With r2SCAN+rVV10, we obtain for the reaction Cl* + H* → HCl(g) (recombinative desorption) at neighbouring atoms of two dimers in one row (Si-Cl and Si-H) on otherwise H-covered Si(001)-2×1, calculated in a cell of four dimers (slab model with a 1.18 nm² lateral cell) (remark: the saddle may be that of another motion) a TS distance between the Cl and H atoms that become bonded of 1.29 angstrom, a d(Si–H) at the TS (bond cleaved) of 4.30 angstrom, a d(Si–Cl) at the TS (bond cleaved) of 2.76 angstrom and a lower bound on the imaginary mode frequency at the first-order saddle point of 92 1/cm.
With r2SCAN+rVV10, we obtain for the reaction Cl* + H* → HCl(g) (recombinative desorption) at the two atoms of one dimer (Ge-Cl and Ge-H) on otherwise Cl-covered Si(001)-2×1 (2.36 nm² cell) a TS distance between the Cl and H atoms that become bonded of 1.42 angstrom, a d(Ge–H) at the TS (bond cleaved) of 2.11 angstrom, a d(Ge–Cl) at the TS (bond cleaved) of 2.51 angstrom and a lower bound on the imaginary mode frequency at the first-order saddle point of 176 1/cm.
Calculations on the reaction SiH2Cl* + H* → SiH2* + HCl(g) (elimination from an adsorbed fragment; the group's Cl leaves with the other site's H, and its Si atom bonds to that site) at two neighbouring atoms of a step's edge (C-SiH2Cl and C-H) on otherwise H-covered 4H-SiC(0001) with bilayer steps (2.62 nm² cell) with r2SCAN+rVV10 (remark: the reference surface relaxed to a lower form; the saddle covers only part of the step) yield a TS distance between the Cl and H atoms that become bonded of 1.33 angstrom, a TS distance between the Si and C atoms that become bonded of 2.55 angstrom, a d(Si–Cl) at the TS (bond cleaved) of 3.54 angstrom, a d(C–H) at the TS (bond cleaved) of 2.08 angstrom and a lower bound on the imaginary mode frequency at the first-order saddle point of 140 1/cm.
With r2SCAN+rVV10, we obtain for the reaction Cl* + H* → HCl(g) (recombinative desorption) at an adatom and the nearest rest atom (Ge-Cl and Ge-H) on otherwise clean germanium(111)-2×2 with adatoms (slab model with a 1.66 nm² lateral cell) a TS distance between the Cl and H atoms that become bonded of 1.56 angstrom, a d(Ge–H) at the TS (bond cleaved) of 1.82 angstrom, a d(Ge–Cl) at the TS (bond cleaved) of 2.85 angstrom and a lower bound on the imaginary mode frequency at the first-order saddle point of 341 1/cm.